When a surface Si atom (bonded to 3 Si, and to N of the adsorbate; 1.4 Å below the adsorbate-free surface's top heavy atom) beside reacted ZrCp(NMe2)3 (split into C9H17FN2Zr (with F from the slab, on F) and C2H6N (on Si)) on Si(100)-(2×1), with one F on each dimer atom (coverage 0.85 per nm²) is calculated with r²SCAN+rVV10 (remark: other products may be lower), the smallest bond length d(Si–Si) is 2.38 angstrom, the max. Si-Si bond distance is 2.42 angstrom and the r(Si_surf–N_ads) is 1.72 angstrom.